Simulation summary

## Al3Cu2NiHf3 in P-62m
r²SCAN results
absorption cross section per unit volume of a small sphere in water from 400 to 700 nm: 14 μm²/μm³
absorption cross section per unit volume of a small sphere in water from 700 to 1350 nm: 5.0 μm²/μm³

## ScNiCu4 in F-43m
r²SCAN results
absorption cross section per unit volume of a small sphere in water from 400 to 700 nm: 17 μm²/μm³
absorption cross section per unit volume of a small sphere in water from 700 to 1350 nm: 4.9 μm²/μm³

## SnAuNd in P63mc
r²SCAN results
absorption cross section per unit volume of a small sphere in water from 400 to 700 nm: 13 μm²/μm³
absorption cross section per unit volume of a small sphere in water from 700 to 1350 nm: 2.3 μm²/μm³

## IrTeSe2 in P1
r²SCAN results
absorption cross section per unit volume of a small sphere in water from 400 to 700 nm: 9.8 μm²/μm³
absorption cross section per unit volume of a small sphere in water from 700 to 1350 nm: 2.0 μm²/μm³

## Ga6CuPd5 in Cmmm
r²SCAN results
absorption cross section per unit volume of a small sphere in water from 400 to 700 nm: 24 μm²/μm³
absorption cross section per unit volume of a small sphere in water from 700 to 1350 nm: 3.9 μm²/μm³

## Ni6La12Sb in Im-3
r²SCAN results
absorption cross section per unit volume of a small sphere in water from 400 to 700 nm: 18 μm²/μm³
absorption cross section per unit volume of a small sphere in water from 700 to 1350 nm: 5.3 μm²/μm³

## AlAuCa in P4/nmm
r²SCAN results
absorption cross section per unit volume of a small sphere in water from 400 to 700 nm: 19 μm²/μm³
absorption cross section per unit volume of a small sphere in water from 700 to 1350 nm: 5.2 μm²/μm³

## Zn2Pd8P in P4/mmm
r²SCAN results
absorption cross section per unit volume of a small sphere in water from 400 to 700 nm: 16 μm²/μm³
absorption cross section per unit volume of a small sphere in water from 700 to 1350 nm: 4.7 μm²/μm³

## Ir5TiSc2B2 in P4/mbm
r²SCAN results
absorption cross section per unit volume of a small sphere in water from 400 to 700 nm: 8.8 μm²/μm³
absorption cross section per unit volume of a small sphere in water from 700 to 1350 nm: 3.5 μm²/μm³

## Bi2RuSc6 in P-62m
r²SCAN results
absorption cross section per unit volume of a small sphere in water from 400 to 700 nm: 13 μm²/μm³
absorption cross section per unit volume of a small sphere in water from 700 to 1350 nm: 7.0 μm²/μm³

## SnGaTi4C2 in P-6m2
r²SCAN results
absorption cross section per unit volume of a small sphere in water from 400 to 700 nm: 13 μm²/μm³
absorption cross section per unit volume of a small sphere in water from 700 to 1350 nm: 5.1 μm²/μm³

## SnAu2Ca8 in C2/m
r²SCAN results
absorption cross section per unit volume of a small sphere in water from 400 to 700 nm: 35 μm²/μm³
absorption cross section per unit volume of a small sphere in water from 700 to 1350 nm: 6.2 μm²/μm³

## ZnRh4Si2 in P4/mmm
r²SCAN results
absorption cross section per unit volume of a small sphere in water from 400 to 700 nm: 19 μm²/μm³
absorption cross section per unit volume of a small sphere in water from 700 to 1350 nm: 7.1 μm²/μm³

## Zr3Hf4ScN8 in R-3m
r²SCAN results
absorption cross section per unit volume of a small sphere in water from 400 to 700 nm: 67 μm²/μm³
absorption cross section per unit volume of a small sphere in water from 700 to 1350 nm: 0.81 μm²/μm³

## ZrNiAuIn in F-43m
r²SCAN results
absorption cross section per unit volume of a small sphere in water from 400 to 700 nm: 13 μm²/μm³
absorption cross section per unit volume of a small sphere in water from 700 to 1350 nm: 7.2 μm²/μm³

## Zr2PdAl6 in P-3m1
r²SCAN results
absorption cross section per unit volume of a small sphere in water from 400 to 700 nm: 12 μm²/μm³
absorption cross section per unit volume of a small sphere in water from 700 to 1350 nm: 4.2 μm²/μm³

## Al9Co3Nd2 in Cmcm
r²SCAN results
absorption cross section per unit volume of a small sphere in water from 400 to 700 nm: 9.5 μm²/μm³
absorption cross section per unit volume of a small sphere in water from 700 to 1350 nm: 3.3 μm²/μm³

## AlPtCa2 in R3m
r2SCAN+rVV10 results
absorption cross section per unit volume of a small sphere in water from 400 to 700 nm: 46 μm²/μm³
absorption cross section per unit volume of a small sphere in water from 700 to 1350 nm: 9.0 μm²/μm³

## Cu3ZnNi4O12 in Im-3
r2SCAN+U results
absorption cross section per unit volume of a small sphere in water from 400 to 700 nm: 19 μm²/μm³
absorption cross section per unit volume of a small sphere in water from 700 to 1350 nm: 11 μm²/μm³

## Al2TiZr in P4/mmm
r²SCAN results
absorption cross section per unit volume of a small sphere in water from 400 to 700 nm: 15 μm²/μm³
absorption cross section per unit volume of a small sphere in water from 700 to 1350 nm: 6.3 μm²/μm³

## AlZn3Au4Ba2 in P-4m2
r²SCAN results
absorption cross section per unit volume of a small sphere in water from 400 to 700 nm: 20 μm²/μm³
absorption cross section per unit volume of a small sphere in water from 700 to 1350 nm: 4.9 μm²/μm³

## CuSeS in P2/m
r²SCAN results
absorption cross section per unit volume of a small sphere in water from 400 to 700 nm: 18 μm²/μm³
absorption cross section per unit volume of a small sphere in water from 700 to 1350 nm: 20 μm²/μm³

## Au5MgGe in P4/mmm
r²SCAN results
absorption cross section per unit volume of a small sphere in water from 400 to 700 nm: 25 μm²/μm³
absorption cross section per unit volume of a small sphere in water from 700 to 1350 nm: 2.6 μm²/μm³

## La8As3NSe4 in R-3m
r2SCAN+rVV10 results
absorption cross section per unit volume of a small sphere in water from 400 to 700 nm: 8.1 μm²/μm³
absorption cross section per unit volume of a small sphere in water from 700 to 1350 nm: 21 μm²/μm³